a 3-atom Sn cluster on Si(111), with one CH3 on each top Si atom, lowest form found, unreacted with the surface | rev-vdW-DF2 (remark: the same calculation in r2SCAN+rVV10 missed its lab check; may include a change of the surface itself; the program warned about an electronic state) | binding energy per atom against free atoms (positive if bound): 2.00 eV
4-atom tantalum nucleus on the surface of monolayer MoTe2, lowest form found, unreacted with the surface | HSE06+D3(BJ)//r2SCAN+rVV10 (remark: the same calculation in r2SCAN+rVV10 missed its lab check) | binding energy per atom against free atoms (positive if bound): 5.04 eV | energy to split into adsorbed clusters of 2 and 2 atoms: 5.59 eV